First-principles data

Crystal & Space group & Case & Theory & Remark & Result \\
\hline
indium gallium zinc oxide & #10 & Sn-Sn pair (Sn_Ga–Sn_Ga), ordered arrangement of the alloy atoms & r2SCAN & - & binding energy (Sn_Ga (q = +1) + Sn_Ga (q = +1) → (Sn_Ga-Sn_Ga) (q = +2), energy cost of separating the pair) -0.43 eV \\
β-Si3N4 & P63/m & C on Si's site next to Hf on Si's site & HSE06 & some electrons of C_Si–Hf_Si(-4) may be the host's own; C_Si–Hf_Si(-4) may not be converged; some electrons of Hf_Si(-2) may be the host's own & binding energy (C_Si (q = -2) + Hf_Si (q = -2) → (C_Si-Hf_Si) (q = -4), energy cost of separating the pair) 1.61 eV \\
indium monophosphide & - & Mg-O pair (Mg_In–O_P) & r2SCAN & - & binding energy (Mg_In (q = -1) + O_P (q = +1) → (Mg_In-O_P) (q = 0), energy cost of separating the pair) 0.87 eV \\
baddeleyite-type hafnium(IV) oxide & - & vacancy-H pair (V_Hf–H_i) & r2SCAN & v_Hf(-4) may not be converged & binding energy (V_Hf (q = -4) + H_i (q = +1) → (V_Hf-H_i) (q = -3), energy cost of separating the pair) 2.57 eV \\